Task: estimate the SevenNet-0+D3(BJ) (machine-learned potential) result for Ga3In3S2Se4 (Cm, #8) (under uniaxial strain of -2% in the [100] direction).
Answer: cell volume per atom 26.0 A^3/atom

Q: What does PBE+U give for CdEuO2 (P6_322, #182)?
A: The cell volume per atom is 18.7 A^3/atom.

Task: estimate the rev-vdW-DF2 result for GeSb2SnTe5 (R3m, #160).
Answer: cell volume per atom 32.0 A^3/atom

Q: What does PET-MAD-S 1.6 (machine-learned potential) give for Cd6S5Se (P3m1, #156)?
A: The cell volume per atom is 25.9 A^3/atom.

Q: What does PW91 give for CdIn (P-6m2, #187)?
A: The cell volume per atom is 25.3 A^3/atom.

Task: estimate the GFN1-xTB (tight binding) result for Ga2In3N5 (Cm, #8).
Answer: cell volume per atom 15.3 A^3/atom

Q: What does DFT (PBE) give for Cd4S2SeTe (I-4m2, #119)?
A: The cell volume per atom is 23.6 A^3/atom.

Q: What does DFT-LDA give for Ni2PdPtSi4 (Pm, #6)?
A: The cell volume per atom is 13.1 A^3/atom.

Task: estimate the DFT (PBE) result for Co3Mn (Pm-3m, #221) (remark: doubtful).
Answer: cell volume per atom 10.9 A^3/atom

Task: estimate the DFT (PBE) result for O6ReW (P4/mmm, #123).
Answer: cell volume per atom 13.9 A^3/atom

Q: What does DFT (PBEsol) give for Ce3O8Zr (P4/mmm, #123)?
A: The cell volume per atom is 12.5 A^3/atom.

Task: estimate the DFT (PBE) result for Zn8S7Se (P3m1).
Answer: cell volume per atom 20.6 A^3/atom